PBEsol+D3(BJ) run on HgZn3Te4 [Cm], (010) surface, 4.4 Å film finished: electron affinity χ = 3.05 eV
DFT-r2SCAN run on Pb3S2Se (100) [Immm], 8.4 Å film finished: electron affinity χ = 3.21 eV
TASK run on PtSSe, sheet finished: electron affinity χ = 4.20 eV
BEEF-vdW run on CuSnBiTe3 [P21/m], (110) surface, 7.7 Å film finished: electron affinity χ = 4.14 eV
vdW-DF3-opt2 run on InAlBP3 [Pmn21], (100) surface, 11.1 Å film finished: electron affinity χ = 4.43 eV
DFT (LDA) run on In2SiS3 [P-1], sheet, 3 layers (remark: doubtful: the k-points may have missed a band edge, or a crossing of bands) finished: electron affinity χ = 3.29 eV
DFT-PBEsol run on AlGa2N3 [Cmc21], (100) surface, 9.5 Å film finished: electron affinity χ = 3.74 eV
WC run on In3Al2P3As2 [Imm2], (100) surface, 8.2 Å film finished: electron affinity χ = 3.91 eV
HLE17 run on HgPdTl2Cl6 (010) [C2/m], 10.2 Å film finished: electron affinity χ = 6.31 eV
r2SCAN+D3(BJ)-ATM run on ZnBeGe2As4 (100) [I-4], 13.8 Å film finished: electron affinity χ = 4.31 eV
DFT-PBEsol run on double perovskite La2LiSbO6 (010), 8.6 Å film finished: electron affinity χ = 3.36 eV
DFT-HSE06 run on AlInScN3 (010) [C2/c], 9.3 Å film finished: electron affinity χ = 4.56 eV
DFT-r2SCAN run on AlSCl, neutral Al vacancy in a sheet, 36-atom cell (remark: doubtful) finished: electron affinity χ = 6.97 eV
DFT-HSE06 run on YLaO4 (010) [Cm], 5.9 Å film finished: electron affinity χ = 0.92 eV
DFT-r2SCAN run on AuKCl2 (11-20) [P63/mmc], 5.0 Å film finished: electron affinity χ = 2.14 eV
DFT-HSE06 run on CuPS [Pnma], (010) surface, 5.3 Å film finished: electron affinity χ = 3.35 eV
DFT-r2SCAN run on LiBaP [P-6m2], (11-20) surface, 17.5 Å film finished: electron affinity χ = 1.83 eV
r2SCAN+D3(BJ) run on calcium nitride fluoride (001) [Fd-3m], 9.9 Å film finished: electron affinity χ = 1.34 eV
DFT-r2SCAN run on GeSi8C (11-20) [R3m], 3.7 Å film finished: electron affinity χ = 4.60 eV
MGGAC run on tetragonal yttrium lithium fluoride (001), 13.3 Å film finished: electron affinity χ = 1.17 eV
DFT-r2SCAN run on GaRhSe3, sheet finished: electron affinity χ = 4.74 eV
TASK run on In3P2As (100) [Pmn21], 6.3 Å film finished: electron affinity χ = 3.92 eV
DFT-PBEsol run on Al2Ga3N2Sb3 (010) [Cm], 5.7 Å film finished: electron affinity χ = 4.49 eV
r2SCAN+rVV10 run on CoCsF3 (11-20) [P63/mmc], 12.5 Å film finished: electron affinity χ = 3.43 eV
HSE06+D3 run on TiS2I2 [P-1], sheet, 1 layer finished: electron affinity χ = 4.63 eV
r2SCAN+D3(BJ) run on Ga3N2P (100) [Imm2], 8.5 Å film finished: electron affinity χ = 3.82 eV
DFT (LDA) run on GaTlO2 (010) [Ima2], 8.0 Å film finished: electron affinity χ = 2.76 eV
DFT-HSE06 run on lanthana (0001) [R-3c], 10.3 Å film finished: electron affinity χ = 0.68 eV [expt.: La2O3 (P-3m1): electron affinity 1.9 eV]
HSE03 run on NiSn2F6 (10-10) [P-3], 5.1 Å film finished: electron affinity χ = 3.49 eV
DFT-r2SCAN run on NaRbS (100) [P4/nmm], 9.3 Å film finished: electron affinity χ = 1.20 eV
DFT-HSE06 run on Hg4CdSe4Te (100) [I-4m2], 4.4 Å film finished: electron affinity χ = 3.82 eV
DFT-r2SCAN run on InPS2Se2 (100) [C2], 11.8 Å film finished: electron affinity χ = 4.30 eV